First-principles data

Mg2 S4 Ti1 (space group #164) / r²SCAN / elastic-constant Debye temperature TD 356.5 K
ordered Si₀.₅Ge₀.₃₇₅Sn₀.₁₂₅ (space group #25), +3% isotropic strain within the (010) plane / GGA-PBEsol / E_strain 20.33 meV/atom / mean biaxial stress (tension positive) 4.650 GPa
Fe1 Pt9 W2 (space group #123) / PBEsol+SOC / net magnetization 0.2 Bohr magnetons per atom
MoW2S8 (space group P-3m1) / MS1 (remark: doubtful: it includes the strain energy of another functional's geometry) / heat of formation 0.0 eV atom⁻¹